When Ag7Pd (space group #225) is calculated with r²SCAN (remark: without LO-TO splitting), the highest zone-center phonon is 176 cm-1.

We ran HSE06 on NiAu (space group P4/nmm) (at 8 GPa) (remark: doubtful: the cell isn't fully relaxed; without LO-TO splitting) and found that its highest zone-center phonon is 258 cm-1.

When CrB-type NbB (space group Cmcm) (+1.6% biaxial strain in the (001) plane) is calculated with HSE06 (remark: without LO-TO splitting), the highest zone-center phonon is 635 cm-1.

When Cl2Fe2OS2Sr2 (space group #139) is calculated with r²SCAN (remark: without LO-TO splitting), the highest zone-center phonon is 354 cm-1.

We ran PBEsol on Pb3S4 (space group Pbam) (remark: without LO-TO splitting) and found that its highest zone-center phonon is 252 cm-1.

We ran HSE06 on Al2CuNi (space group #187) (remark: without LO-TO splitting) and found that its highest zone-center phonon is 338 cm-1.

When Pt2RhTa (space group #123) is calculated with PBEsol (remark: without LO-TO splitting), the highest zone-center phonon is 201 cm-1.

When HfSe9Sn4Te (space group #156) is calculated with rVV10 (remark: without LO-TO splitting), the highest zone-center phonon is 231 cm-1.

We ran PBEsol on Cd5HgO6 (space group C2/m) (remark: without LO-TO splitting) and found that its highest zone-center phonon is 417 cm-1.

When ZrTiPt2Si2 (space group P-4m2) is calculated with sX-LDA (remark: without LO-TO splitting), the highest zone-center phonon is 366 cm-1.

We ran rVV10 on PtS2Te2Zr (space group #156) (remark: without LO-TO splitting) and found that its highest zone-center phonon is 286 cm-1.

We ran HSE06 on TiNiCuAl (space group F-43m) (+0.5% biaxial strain in the (001) plane) (remark: without LO-TO splitting) and found that its highest zone-center phonon is 313 cm-1.